Calculated properties

Crystal; Space group; System; Functional; Remark; Result
Se; C2/m, monoclinic; -; PBE+D3; -; mean carrier speed at the Fermi energy 6.613 10⁵ m/s
ReMo₃S₅Te₃; P3m1, trigonal; -; rev-vdW-DF2; -; volume per atom 20.0 Å^3/atom
TaAs; Fm3̄m, cubic; -; SCAN; doubtful: it includes the strain energy of another functional's geometry; energy per atom referenced to the I41md structure 629.6 meV/atom
InAl₆PAs₆; Imm2, orthorhombic; -; PET-MAD-S 1.6 (machine-learned potential); -; compression modulus 68 GPa
RuRhCo₂Al₄; Pmm2, orthorhombic; +1.6% [010] uniaxial strain; PBEsol; -; "DOS within ~0.4 eV of E_F 0.410 states/eV per atom; strain-induced change in total energy 2.982 meV/atom; uniaxial stress σ (positive in tension) 4.926 GPa"
Cu₂CoMnO₄; I4̄m2, tetragonal; -1% (001) biaxial strain; PBEsol; -; total magnetic moment per atom 0.57 μB per atom
Cd2SnGeO6; R3; +1% biaxial strain in the (0001) plane; PBEsol; -; harmonic average of the effective mass of holes over crystal directions 2.161 mₑ
GeSb₂Se₂Te₂; I4̄m2, tetragonal; -; PBEsol; -; volume per atom 28.3 Å^3/atom